Simulation summary

Q: What does DFT-HSE06 give for a defect pair of a N monovacancy and Ga incorporated on the Al sublattice in 2H-aluminum nitride (charge 0, spin 1/2, about C1 symmetry, nucleus: N with 4 Al at 1.87 to 1.89 Å, 4.44 Å from the atom with the most spin)?
A: The p-orbital spin population in the atom's PAW sphere is 0.023 electrons.

Q: What does r2SCAN molecular dynamics give for one impact of a neutral 25 eV Ar atom on (101) face of low-cristobalite SiO2 carrying 4.9 Cl atoms per nm² (at normal incidence onto a 0 K slab, aimed 0.1 Å from the highest Si, flight line 0.79 Å from Cl (height 1.9 Å above the top) and 0.10 Å from Si (at the top)) (remark: not checked against measurements; one trajectory, not a mean)?
A: The broken-bond count in the slab among the atoms that remain, after relaxation is 1 and the number of bonds formed anew between the slab's remaining atoms, relaxed structure is 2.